DFT results

DFT (PBEsol) predicts that V2W3C2N3 (P-6m2) has a stiffness matrix element C33 of 843.7 GPa, a stiffness matrix element C44 of 222.8 GPa, a Poisson's ratio (Hill) of 0.229, a longitudinal sound velocity vl (polycrystalline) of 7.503 km s⁻¹, a S-wave velocity of the polycrystalline material of 4.446 km s⁻¹ and a ΘD (elastic) of 690.3 K.
DFT (PBEsol) gives TiZnB (P-3m1, no. 164) a stiffness matrix element C33 of 208.3 GPa, a stiffness matrix element C44 of 38.78 GPa, a direction-averaged Drude plasma frequency of 3.436 eV, an ωp (basal plane) of 3.879 eV, a c-axis unscreened plasma energy of 2.304 eV and a ρ0λ averaged over transport directions of 17.90 10⁻¹⁶ Ω m².